1. tetragonal P1 S1 U1 [P4/nmm], (100) slab, 3.7 Å thick film: HISS magnetization M 0.93 Bohr magnetons per atom
2. Hg3Zn2Te5 [R3m], (11-20) surface, 9.0 Å film: LDA calculated bandgap energy 0.89 eV
3. monoclinic Ag2 Si1 Te3 [P2_1/c], neutral silicon vacancy, 24 atoms per supercell, pure elements as reference: HSE06 (remark: doubtful: it includes the strain energy of another functional's geometry) E_form 1.71 eV
4. trigonal Ge1 Zr2 [P31m], neutral germanium vacancy (site 1 of 2), 27-atom host supercell: HISS electronic DOS in a window of about ±0.4 eV centered on the Fermi energy 0.495 states/eV per atom
5. orthorhombic Cu1 Nb1 Sn1 [Pnma], (010) slab, 7.8 Å thick film: r²SCAN avg. NN distance rNN 2.548 Å, distance between the top and bottom atomic planes of the slab 6.326 Å, minimum distance between any two atoms 2.439 Å
6. WAl [Fd-3m], (110) surface, 8.8 Å film: HSE06 calculated bandgap energy 0.00 eV
7. D022 VPt3 [I4/mmm], substitutional iron impurity at the platinum site (site 2 of 2), 1 of 24 replaced: PBEsol (remark: doubtful: the cells may be in different spin or electronic states, so their differences needn't come from the stated change) electronic DOS in a window of about ±0.4 eV centered on the Fermi energy 0.930 states/eV per atom, spin polarization near the Fermi level 25.02 %, net magnetic moment of the simulation cell (spin only) 1.468 μ_B, max. atomic spin moment ms 2.616 μ_B
8. LiYF4 [I41/a], (001) surface, 8.0 Å film: HSE06 IP 10.31 eV
9. tetragonal Bi1 Sn4 Te5 [I4/m]: r2SCAN+SOC electronic DOS in a window of about ±0.2 eV centered on the Fermi energy 0.264 states/eV per atom
10. rhombohedral Mn2 O6 Sn1 Zn1 [R3]: r2SCAN+rVV10 max. atomic spin moment ms 4.072 μ_B
11. Sr2SnI6 [R-3m], Bi substituting for Sn, 1 in 4: LDA (remark: doubtful: the moment doesn't fit the electron count, so bands are partly filled on this k-mesh) net magnetic moment of the simulation cell (spin only) 0.555 μ_B, max. atomic spin moment ms 0.251 μ_B
12. LiCrSe2 [R-3m], (11-20) surface, 7.3 Å film: HSE06 magnetization M 0.75 Bohr magnetons per atom
13. tetragonal Ag1 Ba1 Mg2 Zn1 [I4mm], (100) slab, 4.6 Å thick film: PBEsol vacuum work function 2.90 eV
14. hexagonal ordered Mg2IrGe0.5Si0.5 [P-6m2], (11-20) slab, 4.2 Å thick film: r²SCAN vacuum work function 3.88 eV
15. orthorhombic Fr2 Ni3 Te4 [Fmmm]: PET-MAD-S 1.6 (machine-learned potential) G_VRH 6.95 GPa, E_VRH 18.42 GPa, Poisson's ratio (Voigt–Reuss–Hill average) 0.324, longitudinal sound speed in the polycrystalline material 2.080 km s⁻¹, polycrystalline shear wave velocity 1.060 km s⁻¹, Debye temperature from elastic wave velocities 109.4 K
16. Au3Sn2Bi [P21/m], (010) surface, 8.4 Å film: PBEsol vacuum work function 4.22 eV
17. rhombohedral La3 Mo1 O6 [R-3], neutral copper in an interstitial position, 40-atom host supercell: HSE06 (remark: not the ground state) maximum host-atom displacement 0.342 Å
18. Be2ZnTe3 [Cc], (010) surface, 12.2 Å film: r2SCAN+rVV10 surface energy σ 0.52 J/m^2
19. cubic Ir2 Zn1 Zr1 [Fm-3m], substitutional gold impurity at the iridium site, 1 of 16 replaced: mBEEF (remark: doubtful: it includes the strain energy of another functional's geometry) energy of substitution 0.93 eV
20. monoclinic As1 Ru2 S2 Sb1 [P2_1]: GW (G0W0@PBE) calculated bandgap energy 1.42 eV
21. orthorhombic ordered In0.5Ga0.5P0.75As0.25 [Amm2], neutral indium on the phosphorus site (site 1 of 2), 32 atoms per supercell, pure elements as reference: PET-OMat-S (machine-learned potential) E_form 2.25 eV
22. tetragonal Ag1 Al1 Ga5 Sr1 [P4mm]: r2SCAN+SOC ΔHf -0.26 eV per atom
23. rhombohedral Cl6 Ge1 Mn1 Tl2 [R-3], (10-10) slab, 8.3 Å thick film: HSE06 (remark: not the ground state; doubtful: it includes the strain energy of another functional's geometry) surface energy σ 0.03 J/m^2
24. hexagonal Gd2O3 [P-3m1], (11-20) slab, 3.7 Å thick film: EV93 IP 3.78 eV